Task: estimate the r2SCAN + transition-state theory with r2SCAN vibrations result for tetragonal Al4Ca in I4/mmm, no. 139 (at stoichiometry) (remark: this method missed its lab check on diffusion in compounds; a lower path may exist).
Answer: Arrhenius activation energy at 300 °C of the net-transport (not tracer) diffusivity of whole formula units (along c) 4.49 eV, log10 of the net-transport (not tracer) diffusivity of whole formula units in cm²/s at 100 °C (along c) -58.2, log10 of the net-transport (not tracer) diffusivity of whole formula units in cm²/s at 300 °C (along c) -37.2, log10 of the net-transport (not tracer) diffusivity of whole formula units in cm²/s at 400 °C (along c) -31.3, prefactor of the net-transport (not tracer) diffusivity of whole formula units (along c) 200 cm²/s and activation volume of the net-transport (not tracer) diffusivity of whole formula units (along c) 1.97 atomic volumes

Q: What does r2SCAN + transition-state theory with r2SCAN vibrations give for cubic Al2Au in Fm-3m, no. 225 (Au-rich by 0.2 at.%) (remark: this method missed its lab check on diffusion in compounds; a lower path may exist)?
A: The Arrhenius activation energy at 300 °C of the net-transport (not tracer) diffusivity of whole formula units is 2.10 eV, the log10 of the net-transport (not tracer) diffusivity of whole formula units in cm²/s at 100 °C is -30.4, the log10 of the net-transport (not tracer) diffusivity of whole formula units in cm²/s at 300 °C is -20.6, the log10 of the net-transport (not tracer) diffusivity of whole formula units in cm²/s at 400 °C is -17.9, the prefactor of the net-transport (not tracer) diffusivity of whole formula units is 0.007 cm²/s and the activation volume of the net-transport (not tracer) diffusivity of whole formula units is 0.62 atomic volumes.

Q: What does r2SCAN + transition-state theory with r2SCAN vibrations give for TiSi2 in Cmcm (stoichiometric crystal) (remark: this method missed its lab check on diffusion in compounds; leaves out a mechanism that could be faster; a lower path may exist)?
A: The Arrhenius activation energy at 300 °C of the net-transport (not tracer) diffusivity of whole formula units (along a) is 4.20 eV, the log10 of the net-transport (not tracer) diffusivity of whole formula units in cm²/s at 100 °C (along a) is -55.6, the log10 of the net-transport (not tracer) diffusivity of whole formula units in cm²/s at 300 °C (along a) is -35.8, the log10 of the net-transport (not tracer) diffusivity of whole formula units in cm²/s at 400 °C (along a) is -30.3, the prefactor of the net-transport (not tracer) diffusivity of whole formula units (along a) is 10 cm²/s and the activation volume of the net-transport (not tracer) diffusivity of whole formula units (along a) is 1.61 atomic volumes.

Task: estimate the PBEsol + transition-state theory with r2SCAN vibrations result for orthorhombic Rh2Si in Pnma, no. 62 (Rh-rich by 0.2 at.%) (remark: the same calculation in r2SCAN missed its lab check on diffusion in compounds; a lower path may exist).
Answer: Arrhenius activation energy at 300 °C of the net-transport (not tracer) diffusivity of whole formula units (along a) 3.65 eV, log10 of the net-transport (not tracer) diffusivity of whole formula units in cm²/s at 100 °C (along a) -50.0, log10 of the net-transport (not tracer) diffusivity of whole formula units in cm²/s at 300 °C (along a) -32.7 and log10 of the net-transport (not tracer) diffusivity of whole formula units in cm²/s at 400 °C (along a) -28.0

Task: estimate the RPBE + transition-state theory with r2SCAN vibrations result for orthorhombic Al3Ni in Pnma, no. 62 (Ni-rich by 0.2 at.%) (remark: the same calculation in r2SCAN missed its lab check on diffusion in compounds; leaves out a mechanism that could be faster; a lower path may exist).
Answer: Arrhenius activation energy at 300 °C of the net-transport (not tracer) diffusivity of whole formula units (along b) 1.63 eV, log10 of the net-transport (not tracer) diffusivity of whole formula units in cm²/s at 100 °C (along b) -23.9, log10 of the net-transport (not tracer) diffusivity of whole formula units in cm²/s at 300 °C (along b) -16.2 and log10 of the net-transport (not tracer) diffusivity of whole formula units in cm²/s at 400 °C (along b) -14.1

Q: What does RPBE + transition-state theory with r2SCAN vibrations give for Al2Lu in Fd-3m (0.2 at.% excess Al) (remark: the same calculation in r2SCAN missed its lab check on diffusion in compounds; a lower path may exist)?
A: The Arrhenius activation energy at 300 °C of the net-transport (not tracer) diffusivity of whole formula units is 2.47 eV, the log10 of the net-transport (not tracer) diffusivity of whole formula units in cm²/s at 100 °C is -32.7, the log10 of the net-transport (not tracer) diffusivity of whole formula units in cm²/s at 300 °C is -22.7 and the log10 of the net-transport (not tracer) diffusivity of whole formula units in cm²/s at 400 °C is -19.3.

Task: estimate the PBEsol + transition-state theory with r2SCAN vibrations result for tetragonal Al3Nb in I4/mmm, no. 139 (D0_22 structure, 0.2 at.% excess Al) (remark: the same calculation in r2SCAN missed its lab check on diffusion in compounds; leaves out a mechanism that could be faster; a lower path may exist).
Answer: Arrhenius activation energy at 300 °C of the net-transport (not tracer) diffusivity of whole formula units (along c) 5.73 eV, log10 of the net-transport (not tracer) diffusivity of whole formula units in cm²/s at 100 °C (along c) -76.7, log10 of the net-transport (not tracer) diffusivity of whole formula units in cm²/s at 300 °C (along c) -49.7 and log10 of the net-transport (not tracer) diffusivity of whole formula units in cm²/s at 400 °C (along c) -42.2

Q: What does PBEsol + transition-state theory with r2SCAN vibrations give for PdSi in Pnma (0.2 at.% excess Pd) (remark: the same calculation in r2SCAN missed its lab check on diffusion in compounds; a lower path may exist)?
A: The Arrhenius activation energy at 300 °C of the net-transport (not tracer) diffusivity of whole formula units (along c) is 1.50 eV, the log10 of the net-transport (not tracer) diffusivity of whole formula units in cm²/s at 100 °C (along c) is -25.2, the log10 of the net-transport (not tracer) diffusivity of whole formula units in cm²/s at 300 °C (along c) is -18.1 and the log10 of the net-transport (not tracer) diffusivity of whole formula units in cm²/s at 400 °C (along c) is -16.1.